DFT results

Formula; Case; Theory; Remark; Result
atomic fluorine occupying a subsurface interstice of nickel/silicon-terminated NiSi(111); axes b < a < c, the most weakly bound atom of an adsorbed layer of 10.4 F atoms/nm² (8 per cell), with the others left on the surface, most stable site up to 2.15 Å deep; rev-vdW-DF2; metastable, as a structure with another adatom moved lies lower; "height of F above the clean surface's top atoms -1.87 Å; distance from F to the nearest Si 1.74 Å; distance from F to the nearest Ni 1.94 Å; distance from F to the nearest other F of the layer 3.96 Å; Bader charge of F -0.89 e"
gas-phase reaction Ti(NEt2)(OMe)3 → Ti(OMe)3 + NEt2; -; PBE0-D3(BJ); -; "Ti-N distance to the leaving ligand in the reactant 1.881 Å; total Wiberg-Mayer bond order to the leaving ligand 1.01; relaxed force constant of the bond that breaks 331 N/m; Bader charge on the leaving ligand in the reactant -0.47 e; electronic dissociation energy to unrelaxed fragments 355 kJ/mol"
bare C54-TiSi2(001); "C atom (in C12H29N3Ta; bonded to N and 3 C) of reacted Ta(NtBu)(NEt2)3 (split into C12H29N3Ta (on Si and Ti) and C4H10N (on Si and Ti)), coverage 0.64 per nm²"; r2SCAN+rVV10; "the thin slab distorts; the surface is metastable, as it has a lower form; other products may be lower"; "bond length C-N 1.43 Å; shortest bond length C-C 1.53 Å; longest bond length C-C 1.54 Å; height above the adsorbate-free surface's top heavy atom 3.7 Å"
In-Ga-Zn oxide (amorphous, 1:2:1 metal atomic ratio); "In atom (neighbours O at 2.10, 2.10, 2.11, 2.16 and 2.28 Å; nearest metal Zn at 2.91 Å; 2.39 Å from the defect) at an O vacancy (charge +1; the missing O was bonded to 1 In, 2 Ga and 1 Zn; nearest metals Ga at 1.8 Å, In at 2.4 Å, Ga at 2.4 Å, Zn at 2.4 Å and Ga at 3.5 Å)"; r2SCAN; "a learned potential made the glass; this form is never the stable one in HSE06"; "net s spin on the atom (in its PAW sphere) 0.004 electrons; net p spin on the atom (in its PAW sphere) 0.004 electrons; net d spin on the atom (in its PAW sphere) 0.004 electrons"
polar orthorhombic (Pca21) Hf0.5Zr0.5O2 with N on 3.12% of the anion sites and compensating vacancies on 1.56% of the O sites; (001) film at +2% biaxial strain, one quasi-random Hf16Zr16O61N2 cell; r2SCAN+rVV10; -; "density 7.987 g/cm³; effective polar phonon frequency 289 cm-1"
Mn-for-Rh substitution at the Σ5 (310)[001] symmetric tilt grain boundary in RhAl of CsCl type; Γ = 1/0.84 atoms/nm²; RPBE; not checked against measurements; segregation energy from a substitutional site in bulk RhAl (negative if bound) (most stable site) -0.27 eV
In-Ga-Zn oxide (amorphous, 5:1:3 metal atomic ratio); "O atom (bonded to 2 In and 1 Ga; 3.47 Å from the defect) at an O vacancy (charge 0; the missing O was bonded to 2 In, 1 Ga and 1 Zn; nearest metals In at 1.6 Å, In at 2.0 Å, Zn at 2.5 Å, Ga at 2.8 Å and Zn at 3.6 Å)"; HSE06 on r2SCAN geometries; "such values missed their lab check; a learned potential made the glass"; quadrupole coupling C_Q of ¹⁷O 5.43 MHz
initially bare Si(111), with adatoms and rest atoms (2×2), after adsorbing 11.7 H per nm²; removal of one surface atom as SiH4(g), 1.53 nm² cell; rev-vdW-DF2//r2SCAN+rVV10; "not checked against measurements; a rebuilt layer, which a real surface needn't reach; an upper bound"; removal energy (at the easiest site found, with any ligands taken from the surface) 2.54 eV
Ge-doped m-ZrO2 (P21/c), 6.25 cat% Ge; zero stress, one Zr30Ge2O64 special quasirandom structure (SQS); r2SCAN+rVV10; not checked against measurements; "shortest edge of the pseudocubic cell 5.126 Å; middle edge of the pseudocubic cell 5.151 Å; longest edge of the pseudocubic cell 5.350 Å"
w-GaN:In with In at 33.3% of cation sites; (0001) film, -1% biaxial strain, one Ga32In16N48 SQS, single-domain; r2SCAN+rVV10; this method missed its lab check; piezoelectric constant d33,f of a clamped film (along its normal) 2.45 pm/V
In-Ga-Zn oxide (amorphous, 1:4:1 metal atomic ratio); "Ga atom (neighbours O at 1.82, 1.87 and 1.91 Å; nearest metal Zn at 2.61 Å; 3.89 Å from the defect) with the most spin in its sphere at an O vacancy holding one H (charge 0; as H on metal; the missing O was bonded to 1 In, 1 Ga and 2 Zn; nearest metals Zn at 1.7 Å, Zn at 1.9 Å, Ga at 2.2 Å, In at 2.4 Å and Ga at 3.5 Å)"; HSE06 on r2SCAN geometries; "not checked against measurements; a learned potential made the glass; this method's Ga and In couplings were 30 to 70% too small in two measured radicals; the isotropic part lacks core polarization; this form is never the stable one in HSE06"; "isotropic ⁶⁹Ga hyperfine coupling 1792 MHz; principal ⁶⁹Ga hyperfine value (smallest in size) 1720 MHz; principal ⁶⁹Ga hyperfine value (middle in size) 1722 MHz; principal ⁶⁹Ga hyperfine value (largest in size) 1935 MHz"
α-cristobalite SiO2(101) with 4.9 single silanols per nm²; "O atom (in C2F3O2; bonded to C; accepting an H bond from O) of the adsorbed product of the step OH* + CF3COOH → O2CCF3* + H2O, coverage 0.61 per nm²"; r2SCAN ΔSCF on r2SCAN+rVV10 geometries; "not checked against measurements; the product may have lower forms"; "core-level O 1s binding-energy shift (relative to O bonded to C in gaseous CF3COOH) -0.84 eV; initial-state part of the O 1s shift (relative to O bonded to C in gaseous CF3COOH) 0.21 eV; final-state (screening) part of the O 1s shift (relative to O bonded to C in gaseous CF3COOH) -1.05 eV"
gas-phase dissociative electron attachment e⁻ + FeCpCl → FeCl + Cp⁻; -; r2SCAN-D4//ωB97X-D3(BJ); "not checked against measurements; a ground state's spin is unsure"; thermochemical threshold energy at 0 K 2.11 eV
an interstitial O2 molecule in amorphous Ga-Zn oxide (Ga:Zn = 2:1); at a site beside a void where it rests at charge 0 as a triplet O2 molecule, with O bonded to Zn at 2.34 Å, and O bonded to no metal; HISS; "a learned potential made the glass; not checked against measurements, and a related check on crystals missed; one site in one model; includes a lasting rearrangement of the glass"; "transition level below conduction band (0/-2) 1.29 eV; transition level below conduction band (0/-1) 1.65 eV"
otherwise H-covered 4H-SiC(000-1) with bilayer steps; reaction CH3* + H* → CH4(g) (recombinative desorption) at an atom of a step's edge and the lower terrace's nearest (Si-CH3 and C-H), 2.62 nm² cell; transition-state theory on HSE06-D3(BJ)//r2SCAN+rVV10 with a ωB97M-V cluster correction; "r2SCAN+rVV10 missed its lab check on barriers; a state with two lone dangling bonds may have a lower, spin-polarized form"; "log10 of the rate constant of crossing the barrier in s⁻¹ (1100 °C) 1.3; log10 of the rate constant of crossing the barrier in s⁻¹ (1350 °C) 3.2; log10 of the rate constant of crossing the barrier in s⁻¹ (1600 °C) 4.6"
polar orthorhombic (Pca21) Hf0.5Zr0.5O2 with Be on 9.38% of the cation sites and compensating vacancies on 4.69% of the O sites; at zero stress, single quasirandom Zr15Hf14Be3O61 supercell without domain walls, tensor axes: 1 long axis, 3 along P (P = 0 in fluorite); LDA; not checked against measurements; "piezoelectric constant e33 -0.81 C/m²; piezoelectric constant e31 -0.67 C/m²; piezoelectric constant e32 -0.85 C/m²; piezoelectric constant e15 0.00 C/m²; piezoelectric constant e24 0.50 C/m²"